Computed values

Ba₂LuNbO₆ (P2₁/c) / r²SCAN / total magnetic moment per atom 0.0 μB/atom
Li2ZnSiS4 (Pmn21) / r²SCAN+rVV10 / calculated density 2.57 g/cm3 / E_coh 3.92 eV/atom
Ca₂Ge₂Mg (P4/mbm) / GGA-PBE / calculated density 3.39 g/cm3 / E_coh 3.09 eV/atom / density of states at the Fermi energy 0.65 per eV per atom
FeAsO4 (I41md) / r²SCAN+U / energy of the lowest non-ferromagnetic order relative to the ferromagnetic state -91 meV per magnetic atom
CuFe₂InTe₄ (I4̄2m) / r²SCAN / calculated band gap 0.2 eV
AcFe₂P₂ (I4/mmm) / r²SCAN / maximum local moment m_max 2.41 Bohr magnetons / Js 0.00 T / Fermi-level spin polarization magnitude 0.0 % / energy of the lowest non-ferromagnetic order relative to the ferromagnetic state -153 meV per magnetic atom
ottemannite tin sesquisulfide (Pnma) / HSE / calculated Eg^dir 1.32 eV
PbCrO3 (Fd-3m) / r²SCAN / mean atomic volume 12 Å³ per atom
Cr₂Nb₄O₁₃ (Cm) / r²SCAN+U / calculated band gap 0.5 eV
INiO₆Rb (P312) / r²SCAN+rVV10 / calculated band gap 1.8 eV
AsLi₈Mg (P6₃mc) / GGA-PBE / mean atomic volume 18 Å³ per atom
Fe₂Se₄Sr (Ama2) / r²SCAN+rVV10 / heat of formation -0.9 eV/atom
F₅MnRb₂ (P4/mmm) / r²SCAN+U / total magnetic moment per atom 0.0 μB/atom
CuFSSr (P4/nmm) / r²SCAN+rVV10 / total magnetic moment per atom 0.0 μB/atom
Ga₅Li₁₃ (Amm2) / GGA-PBE / heat of formation -0.2 eV/atom
In₂PPt₄Rh₄ (P4/mmm) / r²SCAN / mean atomic volume 15 Å³ per atom